Compound; Symmetry; Case; Theory; Remark; Result
amorphous Si3N4 with 4.3 NH2 and 4.3 NH per nm²; -; "H2 adsorbed on a full inhibitor layer of benzotriazole (bound by benzotriazole + NH2* → C6H4N3* + NH3; 3.4 per nm²), 1.16 nm² cell"; transition-state theory on rev-vdW-DF2//r²SCAN+rVV10; "r2SCAN+rVV10 missed its lab check on layers' densities and losses; one patch of a glass that a learned potential made; the slab has a lower form"; "Arrhenius E_des for intact molecular desorption at 250 °C 0.05 eV; log10 of the rate constant for non-dissociative desorption in s⁻¹ at 150 °C 12.2; log10 of the rate constant for non-dissociative desorption in s⁻¹ at 250 °C 12.4; log10 of the rate constant for non-dissociative desorption in s⁻¹ at 350 °C 12.4; log10 of the rate constant for non-dissociative desorption in s⁻¹ at 450 °C 12.5"
(110)-oriented silicon with hydrogen surface termination outside the reaction site; -; gain peak (mostly the Si-H stretch of SiH bonded to three Si) in the infrared difference spectrum (after less before, reacting groups only, field normal to the surface, 20 cm-1 line width) of the step SiH2Cl2(g) → SiH2Cl* + Cl* (at two bonded surface atoms (bare Ge and bare Ge)), 1.3 nm² supercell; r²SCAN+rVV10; the product may have lower forms; band position (harmonic approximation) 2180 cm-1
single nitrogen solute atom on a substitutional site 2.2 Å below the (110) surface of tantalum; -; N shifts off the site during geometry optimization; rev-vdW-DF2; metastable, as a structure with a displaced host atom lies over 1 eV lower; "height h of N above the top atoms of the bare surface -1.21 Å; N off-centering distance 1.58 Å; N–Ta nearest-neighbour distance 2.08 Å; Bader charge on N -1.59 e; greatest distance moved by a host atom 0.46 Å"
gas-phase dissociative electron attachment e⁻ + BMe2(CH2tBu) → BMe2 + CH2tBu⁻; -; -; PBE0-D3(BJ)//ωB97X-D3(BJ); not checked against measurements; thermodynamic threshold (T = 0 K) 4.12 eV
CHCHCHCHCCH* + O* -> CHCCHCHCCH* + OH* on Mo (111); -; -; RPBE//rev-vdW-DF2; -; activation barrier with respect to the separately adsorbed reactants 1.32 eV
gaseous Ni(EtCp)H; -; name: (ethylcyclopentadienyl)hydridonickel; B2GP-PLYP-D3(BJ)//ωB97X-D3(BJ); not checked against measurements; "vertical ionisation energy (VIE) 8.28 eV; anion VDE 2.15 eV"
gaseous RhHCl2; -; name: dichlorohydridorhodium; CCSD(T)//ωB97X-D3(BJ); "not checked against measurements; a ground state's spin is unsure"; "vertical ionisation energy (VIE) 9.94 eV; adiabatic ionisation potential (AIP) for forming the rearranged cation 8.95 eV; electron affinity (vertical) 3.41 eV; adiabatic electron affinity (AEA) 3.54 eV"
InP (indium phosphide); -; Va_In center, charge -2, spin 1/2, about C3v symmetry, nucleus: P with 3 In at 2.56 Å, with the most spin; r²SCAN on HSE06 geometries; -; site spin magnetisation (Voronoi-cell integration) 0.705 electrons
bare Si(100), with buckled dimers (p(2×2)) versus amorphous SiO2 with 4.1 OH per nm²; -; initial uptake of methylsilane with no inhibitor, precursor at 10 Pa; transition-state theory on optB88-vdW//r²SCAN+rVV10 (no better than guessing on published processes); "r2SCAN+rVV10 missed its lab check on sticking probabilities; first steps on ideal surfaces, not a film's selectivity; one patch of a glass that a learned potential made; the limits are for a further step that takes 1 s or no time; the slab has a lower form; this approach missed its lab check on selectivity; uptake on bare Si may be too low"; "lower limit of log₁₀[r_uptake(bare Si)/r_uptake(SiO2)] at 600 °C 5.3; upper limit at 600 °C of log10(uptake rate on bare Si / uptake rate on SiO2) 6.5"
the reaction Ir(EtCp)* → Ir(cyclo[C(CHCH3)CHCHCHCH])* + H* on Si-terminated IrSi(011) (axes b < a < c); -; -; optB88-vdW//rev-vdW-DF2; this method puts whole depositions too far uphill; energy of reaction with all species adsorbed separately -0.25 eV
LiPtIn2; Fm-3m; r2SCAN structure; r2SCAN; -; average carrier speed at the Fermi level 12.7 ×10⁵ m/s
GaN (gallium nitride); -; W_i center, N↑ − N↓ equivalent to 1 μB at q = +3 and 2 μB at q = +2, higher-lying local minimum at q = +2; HSE06; such energies were too low in their lab check; "vertical transition energy for radiative electron capture, initial charge state +3 0.54 eV; E_opt (vertical), electron photoionization to the conduction band from charge +2 1.84 eV; vertical emission energy for recombination of a valence band hole with the defect in charge state +2 1.38 eV; vertical absorption energy for exciting a valence band electron to the defect at charge +3 2.68 eV"
pair of neutral S and Ir atoms in vacuum; -; screened-to-unscreened ratio of the internuclear potential, for the lowest state found; scalar-relativistic r²SCAN; not checked against measurements; "screening function at r = 0.3 Å 0.122; screening function at r = 0.35 Å 0.0955; screening function at r = 0.4 Å 0.0757; screening function at r = 0.45 Å 0.0601; screening function at r = 0.5 Å 0.0481; screening function at r = 0.6 Å 0.0319"
Mn substituting for Al at the Σ3 (111)[1-10] symmetric tilt grain boundary in CsCl-type NiAl; -; one solute atom per 0.57 nm²; PBEsol; not checked against measurements; Rice-Wang strengthening energy per solute atom (positive = strengthening, negative = embrittling), solute in its most stable site on either fracture surface 0.09 eV
symmetric [001] tilt boundary Σ5(210) in fcc Cu; -; -; r2SCAN; -; minimum Cu–Cu separation 2.27 Å
Ta(NH2)Br2_ads → Ta(HBr)(NH)Br_ads on TaN(10-11) (ε phase, N surface termination); -; -; harmonic transition-state theory on r²SCAN+rVV10//rev-vdW-DF2; "the same calculation in rev-vdW-DF2 missed its lab check on barriers; only an estimate, as no saddle converged"; "lg(k_fwd/s⁻¹) at 200 °C -2.7; lg(k_fwd/s⁻¹) at 300 °C 0.2; lg(k_fwd/s⁻¹) at 400 °C 2.3; log10 of the reverse rate constant in s⁻¹ at 300 °C 13.1"